Computed values

Pb3SSe2 in C2/c
functional: HSE06 hybrid DFT
energy of formation: -0.59 eV/atom

barium mercury phosphide Ba2HgP2 in Cmc21
functional: WC
remark: doubtful: it includes the strain energy of another functional's geometry
energy of formation: -0.99 eV/atom

HfTiMoPd in P4mm
functional: r2SCAN meta-GGA
lattice constant a: 3.249 Å
lattice constant c: 6.386 Å
density: 10.56 g/cm³
mean distance to the nearest neighbour: 2.766 Å

CaSi2 in P42/mnm
functional: DFT (PBEsol)
energy of formation: 0.39 eV/atom
measured: CaSi2 (C12, R-3m): formation enthalpy -151 kJ/mol (298 K)

Fr2TeCl6 in Fm-3m
functional: DFT (PBEsol)
volume: 32.6 Å³/atom

Ca2Pd6Ga intermetallic in C2/m, under uniaxial strain of +2% in the [100] direction, other dimensions fixed
functional: r²SCAN+rVV10
density of states within about 0.2 eV of the Fermi level: 0.325 states/eV per atom

MoNi3 intermetallic in Pm-3n
functional: r2SCAN meta-GGA
bulk modulus: 249 GPa

Cu3AsTe4 in Pmn21
functional: PET-MAD-S 1.6 (machine-learned potential)
shear modulus (Hill average): 19.47 GPa
Young's modulus (Hill average): 51.98 GPa
Poisson's ratio (Hill average): 0.335
longitudinal speed of sound in a polycrystal: 3.604 km/s
transverse speed of sound in a polycrystal: 1.795 km/s
elastic Debye temperature: 200.7 K

BaMg2P2 in I4/mmm
functional: MACE-MPA-0 (machine-learned potential)
energy of formation: -0.88 eV/atom

Ga3ZnAsTe4 in P1, keeping the ZnIn3AsTe4 lattice
functional: r2SCAN meta-GGA
mean distance to the nearest neighbour: 2.609 Å
mean distance from the Ga site to its 4 nearest neighbours: 2.675 Å

La2GeBr2 in P-3m1, under +2.25% shear between [1-100] and [11-20]
functional: r²SCAN+D3(BJ)
remark: doubtful
hole mass (harmonic mean over directions): 0.969 m_e

TaWIr3Co3 intermetallic in Amm2, at 10 GPa
functional: r2SCAN meta-GGA
volume: 13.0 Å³/atom